First-principles data

| compound | system | functional | remark | result |
|---|---|---|---|---|
| amorphous organosilica (SiCOH) with a quarter of its siloxane linkages replaced by Si-CH₂-Si (represented by Si₃₂C₁₆O₄₈H₃₂) | reaction Si-O + HF → Si-F + H-O of one molecule with one Si-O bond, single typical site: bond length 1.62 Å, Si under attack with 4 O neighbors, departing O with 2 Si neighbors and a bond angle of 144° | transition-state theory on r2SCAN+rVV10 | not checked against measurements; the glass is a bond-switching model; no tunnelling or back reaction | log10(A/s⁻¹) at 900 °C (ZPE term included in A) 11.7 |
| N on H-saturated Ge(100)-2×1 (one H per dimer atom) | 0.78/nm² coverage | r2SCAN+rVV10 | at best metastable, as a reacted form is lower in r2SCAN+rVV10; a bond of the surface opens | minimum N-Ge distance between adsorbate N and surface Ge 1.82 angstrom |
| amorphous In-Ga-Zn oxide (In:Ga:Zn = 1:1:2) | 16 non-hydroxyl O atoms (those within 4 Å of the defect) at an O vacancy holding two H (charge +2; as one H on metal and a hydroxyl; the missing O was bonded to 2 In and 2 Zn; nearest metals In at 2.0 Å, Zn at 2.5 Å, In at 2.8 Å, Zn at 3.1 Å and Zn at 3.5 Å) | r2SCAN | not checked against measurements; a learned potential made the glass; without the cell's charged background, about 0.2 eV higher per unit of positive charge | site-averaged initial-state O 1s CLBE shift relative to the same sites without the defect 0.19 eV |
| Bi_6 supported on the 0.25 ML (2×2) phase of hcp-bound O on Ru(0001) | non-reacted adsorption configuration | r2SCAN+rVV10 | this method missed its lab check; a larger cell may hold a lower, longer shape; the slab's magnetism may be an artefact; the flat form isn't level | energy of the heaped or upright form less the flat-lying form -0.04 eV |
| isolated Rb⁰–Ba⁰ atom pair | lowest-energy state found, zero impact parameter, as a function of c.m. collision energy | scalar-relativistic CCSD(T) | not checked against measurements; less sure, as one determinant describes the pair poorly | turning-point distance for a collision energy of 3000 eV 0.4955 angstrom |
| SiC (4H polytype, (0001) surface, one H bound to each top Si) | reaction Si-H* + MoO2Cl2 → Si-(MoO2Cl2·H)*, 0.98 nm² surface unit cell, gas-phase pressure of 10 Pa | transition-state theory on optB88-vdW//r2SCAN+rVV10 | r2SCAN+rVV10 missed its lab check on sticking probabilities; on the hexagonally stacked one of this polytype's two terraces; the product can fall back, so it assumes a further step that takes 1 s | log10 of the net turnover frequency in s⁻¹ at 150 °C, neglecting competing reactions -10.6; log10 of the net turnover frequency in s⁻¹ at 250 °C, neglecting competing reactions -8.7; log10 of the net turnover frequency in s⁻¹ at 350 °C, neglecting competing reactions -8.1; log10 of the net turnover frequency in s⁻¹ at 450 °C, neglecting competing reactions -8.7 |
| CH₃C(O)CHC(CH₂)O* → CH₃C(CH)O* + CH₂CO* on Cu(111) | - | rev-vdW-DF2 | - | C–C distance at the transition state (breaking bond) 2.54 angstrom; ν_imag of the transition state (magnitude, slab frozen) 152 cm-1; net adsorbate charge at the transition state from Bader analysis -0.78 e; E_ZPE(TS) − E_ZPE(IS) -0.09 eV |
| CF₃ on clean RuAl(110) | adsorbed as the whole molecule, 1.00 per square nanometre | r2SCAN+rVV10 | this method missed its lab check; at best metastable, as a reacted form is lower in r2SCAN+rVV10 | energy of adsorption, negative when adsorption is favorable -2.33 eV |
| O interstitial in amorphous In-Ga-Zn-O (In:Ga:Zn = 1:4:1) | at a site where it rests at charge 0 as a peroxide ion, with O bonded to Zn at 1.96 Å, Ga at 2.08 Å, and O bonded to Ga at 1.88 Å, Zn at 2.08 Å, Fermi level at the conduction band minimum, against ½O2 | r2SCAN | a learned potential made the glass; not checked against measurements, and a related check on crystals missed; a single hole may be bound too weakly; one site in one model | E_form, charge state -1 0.00 eV |
| rhombohedral germanium(II) telluride | Li interstitial (Liᵢ) | DD-RSH-CAM | a lower state may be missing; this method missed its lab check | most positive stable charge state 1 e; lowest stable charge state q 0.00 e |
| isolated Te⁰–Cs⁰ atom pair | lowest-lying state found, classical elastic scattering, repulsive part of the interaction, vs. relative kinetic energy | scalar-relativistic CCSD(T) | not checked against measurements | σ_m at 100 eV 6.51 Å²; σ_m at 300 eV 4.00 Å² |
| amorphous-phase InGaZnO₄ | O atom (bonded to 1 Ga and 2 Zn; to 1 In, 1 Ga and 2 Zn without the defect; 3.16 Å from the defect) at interstitial H (charge +1; as a hydroxyl; nearest metals Zn at 2.3 Å, Ga at 2.5 Å, Zn at 2.6 Å, Ga at 2.7 Å and Zn at 3.4 Å) | r2SCAN | such values missed their lab check; a learned potential made the glass; the sign means little, as η is near 1 | ¹⁷O quadrupolar coupling constant C_Q -3.53 MHz; asymmetry parameter η of the electric field gradient tensor 0.96 |